{"formula": "Pd-Co-Pt compound PdCoPt4", "sg": "Pmmm", "case": "using the PdCoNi4 cell parameters", "xc": "r2SCAN meta-GGA", "net magnetic moment [μB/atom]": 0.44}
{"formula": "Mn-Ru-Al compound Mn4Ru3Al", "sg": "Immm", "case": "using the Mn4Fe3Al cell parameters", "xc": "DFT (PBEsol)", "net magnetic moment [μB/atom]": 0.68}
{"formula": "Sr2CoPd3Ge4", "sg": "P-4m2", "xc": "PBEsol+SOC", "net magnetic moment [μB/atom]": 0.09}
{"formula": "gold copper iron oxide (AuCuFe2O4)", "sg": "P-6m2", "case": "biaxially strained by -1.2% in the (0001) plane", "xc": "SCAN+rVV10", "net magnetic moment [μB/atom]": 1.22}
{"formula": "silver thulium sulfide (AgTmS2)", "sg": "R-3m", "case": "using the KTmS2 cell parameters", "xc": "r2SCAN meta-GGA", "net magnetic moment [μB/atom]": 0.50}
{"formula": "Tm2O2Te", "sg": "P-3m1", "xc": "LDA (VWN)", "net magnetic moment [μB/atom]": 0.67}
{"formula": "calcium nickel oxide (CaNi2O3)", "sg": "Pmmn", "case": "using the CaCu2O3 cell parameters", "xc": "HSE06 hybrid DFT", "net magnetic moment [μB/atom]": 0.00}
{"formula": "Co-Pd-Ni compound Co3Pd4Ni", "sg": "Pmm2", "case": "+1% [010] uniaxial strain", "xc": "DFT (PBEsol)", "net magnetic moment [μB/atom]": 0.99}
{"formula": "iron nickel boride (Fe2NiB2)", "sg": "P4/mbm", "xc": "DFT (PBEsol)", "net magnetic moment [μB/atom]": 0.62}
{"formula": "Zr-Ru-Mn-Al compound ZrRuMnAl", "sg": "F-43m", "xc": "DFT-LDA", "net magnetic moment [μB/atom]": 0.47}
{"formula": "Ta-Co compound TaCo2", "sg": "Fd-3m", "case": "FM", "xc": "DFT (PBEsol)", "net magnetic moment [μB/atom]": 0.18}
{"formula": "Cr-Cu compound CrCu3", "sg": "Pm-3m", "xc": "r2SCAN meta-GGA", "remark": "not the ground state", "net magnetic moment [μB/atom]": 1.09}
{"formula": "indium tin chromium fluoride (InSnCrF6)", "sg": "P3", "xc": "N12", "net magnetic moment [μB/atom]": 0.33}
{"formula": "Mn-Fe-Pt-Pd compound MnFe5PtPd", "sg": "Amm2", "xc": "DFT (PBEsol)", "net magnetic moment [μB/atom]": 2.19}
{"formula": "gadolinium nickel oxide (GdNiO2)", "sg": "R-3m", "xc": "DFT (PBEsol)", "net magnetic moment [μB/atom]": 1.50}
{"formula": "Cr-Pd-Au compound CrPd6Au2", "sg": "C2/m", "xc": "r2SCAN meta-GGA", "net magnetic moment [μB/atom]": 0.39}